{"compound": "amorphous InGaZnO4 with a low mass density of 4.75 g cm⁻³", "system": "O atom (bonded to 1 In and 2 Zn at 1.83 to 2.03 Å), melt-quench model no. 2, without defects", "method": "DFT-r2SCAN", "remark": "such values missed their lab check; a learned potential made the glass", "C_Q(¹⁷O) [MHz]": 5.29, "quadrupole asymmetry parameter η": 0.36}